Computed values

formula & space group & functional & remark & formation energy [eV/atom] \\
\hline
Mo3N2 & R-3c & PET-OMAD-S (machine-learned potential) & - & -0.48 \\
Ta$_{3}$Te$_{2}$Se$_{4}$ & Cm, no. 8 & DFT-LDA & doubtful: it includes the strain energy of another functional's geometry & -0.66 \\
beryllium cadmium tin arsenide BeCdSn$_{2}$As$_{4}$ & I$\bar{4}$, no. 82 & optPBE-vdW & doubtful: it includes the strain energy of another functional's geometry & -0.12 \\
W$_{3}$SeO$_{12}$ & R$\bar{3}$, no. 148 & DFT (PBEsol) & - & -1.72 \\